Calculations on MAX-phase Zr<sub>2</sub>InN(0001) on a cubic Si(111) substrate with r2SCAN+rVV10 with HSE06 band edges (remark: this method failed a lab check: a barrier's change between two metals on one substrate) yield an electron barrier of 0.35 eV and a hole barrier of 0.76 eV.
With r2SCAN+rVV10 with HSE06 band edges, we obtain for 1L-MgAl<sub>2</sub>Se<sub>4</sub>/1L-MoSTe (remark: this method failed a lab check: barrier for holes) a hole barrier from the lower sheet into the upper of 0.636 eV.
With r2SCAN+rVV10, we obtain for In(101) on a LiTaO<sub>3</sub>(10−10) substrate (remark: this method failed a lab check: a work of adhesion's change between two substrates) a work of separation of 0.46 J/m², a work of adhesion (at most twice the metal's surface energy) of 0.46 J/m² and a contact angle of 97 degrees.
Calculations on AuAl2 on AlN(0001) with r2SCAN yield an interface energy of 2.12 J/m².
Calculations on Ibam Ba2ZnAs2(010) on Fm-3m PbS(100) with r2SCAN+rVV10 yield a work of separation of 0.66 J/m², a shortest distance across of 2.99 Å and an interface dipole of -1.21 eV.
With r2SCAN+rVV10 with HSE06 band edges, we obtain for Pm-3m LuPd(110) on C2/c SrGa4O7(001) (remark: this method failed a lab check: a barrier's change between two metals on one substrate) an electron barrier of 0.61 eV and a hole barrier of 3.76 eV.
With r2SCAN+rVV10 with HSE06 band edges, we obtain for a rhombohedral RbSmSe<sub>2</sub>(10-14)/trigonal Te(10-10) heterostructure (remark: 4f levels left out) a valence offset (film less substrate) of -0.86 eV and a conduction offset (film less substrate) of 1.24 eV.
With r2SCAN, we obtain for c-BN(001) covered by TiC an interface energy of 2.26 J/m².
Calculations on As in place of Si at the interface of CoSi2(110) on Si(110) (0.8×10¹⁴ per cm²) with r2SCAN (remark: an idealized interface; this method failed its lab check) yield a shift of the electron barrier (doped less clean) of -0.08 eV.
With r2SCAN+rVV10, we obtain for Hf(0001) on Bi2O3(010) (bismite structure) (remark: the interface didn't stay intact; this method failed its lab check) a work of separation of 3.27 J/m², a work of adhesion (at most twice the metal's surface energy) of 3.27 J/m² and a contact angle of 59 degrees.
Calculations on diamond(111) covered by RhSi with r2SCAN yield an interface energy of 3.26 J/m².
With dielectric-dependent PBE0, we obtain for a 1L MoS<sub>2</sub> channel with an a-AlPO<sub>4</sub> dielectric (remark: a learned potential made the glass; this method failed its lab check) a theoretical insulator gap of 9.065 eV.